CuPt-type In0.5Al0.5P, at 3 GPa by SevenNet-0 (machine-learned potential) => volume 22.6 Å³ per atom
La4Al4SeS (C2/m) by SevenNet-l3i5 (machine-learned potential) => volume 26.3 Å³ per atom